clean ruthenium (0001) surface, reaction [C3H4F3S]* + Ru(EtCp)2 → EtCp* + [C3H4F3S]Ru(EtCp) (Ru(EtCp)2 = bis(ethylcyclopentadienyl)ruthenium) at a full inhibitor layer of CF3C2H4SH (bound by CF3C2H4SH → C3H4SF3* + ½ H2; 5.7 per nm²), 1.57 nm² cell, gas at 10 Pa | transition-state theory on r2SCAN+rVV10 (remark: not checked against measurements; an inhibitor lifts off the surface, over an unknown barrier; from a constrained structure, not a true saddle; includes a rearrangement of the surface; its electronic state is in doubt; the final products' energy is unknown; the top may be a constrained point on the way into the layer; with estimated vibrations) | log10 of the net rate per site in s⁻¹ at 150 °C, ignoring competing reactions -77.6 | log10 of the net rate per site in s⁻¹ at 250 °C, ignoring competing reactions -63.1 | log10 of the net rate per site in s⁻¹ at 350 °C, ignoring competing reactions -53.2
clean copper (111) surface, reaction [C6H6N]* + Ta(NtBu)(NMe2)3 → NMe2* + [C6H6N]Ta(NtBu)(NMe2)2 (Ta(NtBu)(NMe2)3 = (tert-butylimido)tris(dimethylamido)tantalum) at a full inhibitor layer of aniline (bound by aniline → C6H6N* + ½ H2; 5.4 per nm²), less one molecule per cell,, 1.48 nm² cell, gas at 10 Pa | transition-state theory on optB88-vdW//r2SCAN+rVV10 (remark: not checked against measurements; a surface atom is drawn up, over an unknown barrier; no saddle was found; the products lie above the transition state; with estimated vibrations) | log10 of the net rate per site in s⁻¹ at 150 °C, ignoring competing reactions -18.9 | log10 of the net rate per site in s⁻¹ at 250 °C, ignoring competing reactions -14.9 | log10 of the net rate per site in s⁻¹ at 350 °C, ignoring competing reactions -12.2
amorphous HfO2 with 6.7 OH per nm², carrying the product of O-H* + CoCp2 → O-Co(C5H5)* + CpH, reaction Co(C5H5)* + H2 → CoH(C5H5)* + H* (with that H on an atom that held the fragment), 1.19 nm² cell, gas at 10 Pa | transition-state theory on ωB97M-V//r2SCAN+rVV10 (remark: not checked against measurements; one patch of a glass that a learned potential made; the precursor's own reaction is doubtful; the product can fall back, so it assumes a further step that takes 1 s; the reference surface relaxed to a lower form; with estimated vibrations) | log10 of the net rate per site in s⁻¹ at 150 °C, ignoring competing reactions -16.5 | log10 of the net rate per site in s⁻¹ at 250 °C, ignoring competing reactions -15.5 | log10 of the net rate per site in s⁻¹ at 350 °C, ignoring competing reactions -14.9 | log10 of the net rate per site in s⁻¹ at 450 °C, ignoring competing reactions -14.5
β-Si3N4(0001) with mixed OH/NH termination (6.0 and 6.0 groups per nm², respectively), reaction O-H* + Ru(C6H6)(chd) → O-Ru(C6H6)(chd·H)* (Ru(C6H6)(chd) = (benzene)(1,3-cyclohexadiene)ruthenium), 1.50 nm² cell, gas at 10 Pa | transition-state theory on rev-vdW-DF2//r2SCAN+rVV10 (remark: this method missed its lab check on sticking probabilities; a lower path may exist; the product can fall back, so it assumes a further step that takes 1 s; the saddle may be that of another motion; the slab has a lower form) | log10 of the net rate per site in s⁻¹ at 150 °C, ignoring competing reactions -16.5 | log10 of the net rate per site in s⁻¹ at 250 °C, ignoring competing reactions -16.3 | log10 of the net rate per site in s⁻¹ at 350 °C, ignoring competing reactions -16.1 | log10 of the net rate per site in s⁻¹ at 450 °C, ignoring competing reactions -15.9
a-Al2O3 (7.2 OH/nm²), reaction O-H* + MoO2(acac)2 → O-MoO2(acac)* + Hacac (MoO2(acac)2 = bis(acetylacetonato)dioxomolybdenum) at a full inhibitor layer of acetylacetone (enol) (bound by Hacac + OH* → C5H7O2* + H2O; 3.6 per nm²), less one molecule per cell,, 1.11 nm² cell, gas at 10 Pa | transition-state theory on ωB97M-V//r2SCAN+rVV10 (remark: not checked against measurements; crowded by its periodic images; from a constrained structure, not a true saddle; one patch of a glass that a learned potential made; the inhibitors move aside, over an unknown barrier; the slab has a lower form; the top may be a constrained point on the way into the layer; with estimated vibrations) | log10 of the net rate per site in s⁻¹ at 150 °C, ignoring competing reactions -3.8 | log10 of the net rate per site in s⁻¹ at 250 °C, ignoring competing reactions -3.9 | log10 of the net rate per site in s⁻¹ at 350 °C, ignoring competing reactions -4.1
clean molybdenum (110) surface, reaction [O]* + MoF6 → F* + [O]MoF5* at a full inhibitor layer of acetic acid (bound by AcOH → C2H3O* + O* + ½ H2; 3.9 per nm²), 1.54 nm² cell, gas at 10 Pa | transition-state theory on optB88-vdW//r2SCAN+rVV10 (remark: not checked against measurements; other bonds change too; the adsorbed precursor is ionized, so this holds only at about one per cell; the product can fall back, so it assumes a further step that takes 1 s; what leaves is a radical; with estimated vibrations) | log10 of the net rate per site in s⁻¹ at 250 °C, ignoring competing reactions 3.8 | log10 of the net rate per site in s⁻¹ at 400 °C, ignoring competing reactions 0.4 | log10 of the net rate per site in s⁻¹ at 550 °C, ignoring competing reactions -1.9
W(110), with half a layer of O in threefold hollows (2×1), reaction [C4H9S]* + Hf(NMe2)4 → NMe2* + [C4H9S]Hf(NMe2)3 (Hf(NMe2)4 = tetrakis(dimethylamido)hafnium) at a full inhibitor layer of butanethiol (bound by BuSH → C4H9S* + ½ H2; 5.3 per nm²), less one molecule per cell,, 1.70 nm² cell, gas at 10 Pa | transition-state theory on optB88-vdW//r2SCAN+rVV10 (remark: not checked against measurements; from a constrained structure, not a true saddle; the final products' energy is unknown; the reference layer relaxed to a lower form; with estimated vibrations) | log10 of the net rate per site in s⁻¹ at 150 °C, ignoring competing reactions -37.6 | log10 of the net rate per site in s⁻¹ at 250 °C, ignoring competing reactions -31.8 | log10 of the net rate per site in s⁻¹ at 350 °C, ignoring competing reactions -27.8
a-SiO2 (4.1 OH/nm²), reaction O-H* + MoO2Cl2 → O-MoO2Cl* + HCl at a full inhibitor layer of (dimethylamino)dimethyl(octyl)silane (bound by SiMe2(nOct)(NMe2) + H* → SiC10H23* + C2H7N; 2.8 per nm²), less one molecule per cell,, 1.45 nm² cell, gas at 10 Pa | transition-state theory on ωB97M-V//r2SCAN+rVV10 (remark: not checked against measurements; one patch of a glass that a learned potential made; the reference layer relaxed to a lower form; the slab has a lower form; with estimated vibrations) | log10 of the net rate per site in s⁻¹ at 250 °C, ignoring competing reactions -4.5 | log10 of the net rate per site in s⁻¹ at 400 °C, ignoring competing reactions -3.8 | log10 of the net rate per site in s⁻¹ at 550 °C, ignoring competing reactions -3.3
TiN(100) (clean surface), reaction C6H18NSi2* → CH3* + C5H15NSi2* at a full inhibitor layer of hexamethyldisilazane (bound by SiMe3(NHSiMe3) → Si2C6H18N* + ½ H2; 1.7 per nm²), 1.78 nm² cell | transition-state theory on r2SCAN+rVV10 (remark: this method missed its lab check on layers' densities and losses; an unconfirmed saddle; faster ways of decomposing weren't searched; the product can fall back, so it assumes a further step that takes 1 s; the products may lie far above their lowest places; the saddle may be that of another motion; with estimated vibrations) | log10 of the net rate per site in s⁻¹ at 150 °C, ignoring competing reactions -9.7 | log10 of the net rate per site in s⁻¹ at 250 °C, ignoring competing reactions -7.8 | log10 of the net rate per site in s⁻¹ at 350 °C, ignoring competing reactions -6.6 | log10 of the net rate per site in s⁻¹ at 450 °C, ignoring competing reactions -5.7
a-MoO3 surface (4.1 OH nm⁻²) representing the native oxide of molybdenum, reaction O-[C4H12NSi]* + MoO2Cl2 → O-MoO2Cl* + [C4H12NSi]Cl at a full inhibitor layer of bis(dimethylamino)dimethylsilane (bound by SiMe2(NMe2)2 + H* → SiC4H12N* + C2H7N; 2.0 per nm²), less one molecule per cell,, 1.46 nm² cell, gas at 10 Pa | transition-state theory on r2SCAN+rVV10 (remark: not checked against measurements; one patch of a glass that a learned potential made; with estimated vibrations) | log10 of the net rate per site in s⁻¹ at 250 °C, ignoring competing reactions -7.2 | log10 of the net rate per site in s⁻¹ at 400 °C, ignoring competing reactions -5.7 | log10 of the net rate per site in s⁻¹ at 550 °C, ignoring competing reactions -4.7